Calculations on CH₃CH₂CH₂CH₂ on the Al/Sc-terminated (111) surface of Al₃Sc with r2SCAN+rVV10//rev-vdW-DF2 (remark: the same calculation in rev-vdW-DF2 missed its lab check) yield a formation energy ΔE_f with respect to gaseous CH₄ and H₂ of 2.27 eV.
With r2SCAN on r2SCAN+rVV10 geometries, we obtain for a free-standing (111) slab of polar orthorhombic (Pca21) ZrO₂ with 8 cation layers (4 adsorbed H₂O per face in a 46 Å² cell, negative face given 1 H⁺ taken from the positive face, polar direction c) (remark: not checked against measurements) a γ_surf (mean of both faces, relative to the crystal and free H2O at 0 K) of -0.34 J/m^2, an E_rel w.r.t. monoclinic P21/c bulk and H₂O(g) at 0 K of -10.4 meV per cation, a ΔE_bulk of the parent phase relative to the m-phase (P21/c) of 50.0 meV per cation and a total adsorption energy E_ads of H₂O per cell, referenced to the clean film (negative = exothermic) of -10.110 eV.